DFT results

- AuLiF6 (space group R-3), biaxial ε∥ = +0.8%, (0001) plane: LDA volume 10.7 Å³ per atom
- NiRu (space group P4/mmm): WC+SOC DOS within ~0.2 eV of EF 1.388 states/eV per atom, avg. Fermi velocity vF 3.592 10⁵ m/s
- In2SeS (space group P-6m2): PBE+D3(BJ) (remark: without LO-TO splitting) highest-frequency Γ mode without LO–TO splitting 272 cm⁻¹
- SnGe2Si2 (space group R3m), at p = 2 GPa: PBE unit cell dimension a 4.079 Å, lattice parameter c 49.96 Å, calculated density 4.431 g cm⁻³, average nearest-neighbor distance 2.443 Å, shortest center-to-vertex distance in the Ge coordination polyhedron 2.397 Å, largest Ge–ligand distance in the first coordination shell 2.657 Å
- AlIn2N2As (space group P3m1): SevenNet-0 (machine-learned potential) formation energy -0.24 eV/atom
- InBNP (space group P-6m2): rVV10 elastic tensor component C33 22.27 GPa, elastic tensor component C44 2.39 GPa, VRH Poisson's ratio 0.330
- InGaAlP3 (space group P3m1): PBEsol shear sound speed (polycrystalline) 3.308 km/s, Debye temperature ΘD from the average sound velocity 391.7 K
- Ga5InP6 (space group R3): PBEsol mh* (harmonic average over directions) 0.243 m₀